First-principles data

compound, symmetry, functional, result
NiIr3Ge4, Pm, DFT-r2SCAN, C44 79.8 GPa; C55 95.9 GPa; C66 100 GPa; C15 1.9 GPa; C25 1.3 GPa; C35 3.2 GPa
LaNiRhSnAs, P4/nmm, DFT-r2SCAN, 4s-projected local density of states at the Fermi level per eV per arsenic atom 0.080; 4p-projected local density of states at the Fermi level per eV per arsenic atom 0.45
ScZrPdIn, P4mm, DFT-r2SCAN, formation energy from the elements -0.61 eV per atom
Sr6Mg2N, Fm-3m, DFT-r2SCAN, minimum strontium–nitrogen bond distance d_min 2.60 Å; minimum strontium–magnesium bond distance d_min 3.91 Å
LaRhAl4Si2, P4/mmm, DFT-r2SCAN, density of states at the Fermi level 0.31 per eV per atom
Ra4ZrRu3O12, R-3m, r2SCAN shifted to the HSE06 gap, theoretical onset–gap separation (E_onset − E_gap) 0.08 eV; direct absorption onset at α = 10 μm⁻¹ 1.51 eV; absorption coefficient at 589 nm from direct transitions 4.0 per μm; ideal solar conversion efficiency of a 0.5 micron thick PV cell without phonon-assisted absorption 30.3 %
Yb2Cu(SO4)2(TeO3)2, P-1, DFT-r2SCAN, minimum sulfur–oxygen bond distance d_min 1.46 Å; minimum tellurium–oxygen bond distance d_min 1.88 Å; minimum copper–oxygen bond distance d_min 1.95 Å; minimum ytterbium–oxygen bond distance d_min 2.23 Å
Ta2VS6, Cm, r2SCAN+rVV10, EFG Vzz (Ta) -22.6 ×10²¹ V/m²; electric field gradient asymmetry η at the tantalum nucleus 0.04; modulus of the tantalum nuclear quadrupole coupling e²Qq/h 1731 MHz; highest pure quadrupole resonance frequency of tantalum 371 MHz; EFG Vzz (V) -3.73 ×10²¹ V/m²; electric field gradient asymmetry η at the vanadium nucleus 0.03
SrCa2LaPt, P4/mmm, DFT-r2SCAN, average Sr Bader charge 0.68 e; average Ca Bader charge 1.17 e; average La Bader charge 0.04 e; average Pt Bader charge -3.06 e
RbLi2ScSb2, P-3m1, r2SCAN+rVV10, electron effective mass 1.10 m_0
ScCoRhGa, F-43m, DFT-r2SCAN, elastic shear modulus 73.9 GPa; Young's modulus 190 GPa; Poisson's ratio σ 0.28; density ρ 8.12 g/cm^3; bulk modulus 144 GPa; A^U 0.25
CaLaIn4, F-43m, DFT-r2SCAN, volume-normalised absorption cross-section of a small spherical particle in water over 400–700 nm 14 μm²/μm³; volume-normalised absorption cross-section of a small spherical particle in water over 700–1350 nm 4.2 μm²/μm³
Ba2TmCu3O6, P4/mmm, DFT-r2SCAN, C11 246 GPa; C12 115 GPa; C13 53.1 GPa; C33 118 GPa; C44 27.1 GPa; C66 90.0 GPa
Mo2Ir2PtB5, Imm2, DFT-r2SCAN, average Mo Bader charge 1.10 e; average Ir Bader charge -0.43 e; average Pt Bader charge -0.64 e; average B Bader charge -0.14 e
Sr4Fe3RuO12, P4/mmm, r2SCAN+U, minimum iron–oxygen bond distance d_min 1.89 Å; minimum ruthenium–oxygen bond distance d_min 1.92 Å; minimum strontium–oxygen bond distance d_min 2.71 Å
Pd8InSb2, C2/m, DFT-r2SCAN, optical reflectivity R at 450 nm 53 %; optical reflectivity R at 550 nm 58 %; optical reflectivity R at 633 nm 59 %; optical reflectivity R at 650 nm 60 %